Task: estimate the PBEsol ΔSCF on HSE06 geometries result for an O atom (bonded to 2 Al at 1.68 to 1.69 Å with an angle of 131°; 3.0 Å into the amorphous Al2O3 from the interface) in a stack of amorphous InGaZn4O7 capped with amorphous Al2O3 (remark: atoms' shifts narrowly missed their lab check; one small model of the interface).
Answer: core-level shift (CLS) of O 1s from its mean binding energy at interior sites of the amorphous Al2O3 -1.28 eV, initial-state O 1s CLS (vs. a-Al2O3 interior average) -1.27 eV and final-state (relaxation) component of the O 1s chemical shift referenced to the mean peak position inside the amorphous Al2O3 -0.01 eV

Task: estimate the optB86b-vdW result for a PtSSe (Se-Pt-S from the bottom) on PtSe2 bilayer in AbC BcA stacking (stacking listed bottom to top, anions in uppercase, layers strained to a common in-plane lattice constant) (remark: not checked against measurements).
Answer: VBM relative to the vacuum level above -6.160 eV and E_CBM w.r.t. the vacuum above the top surface -5.304 eV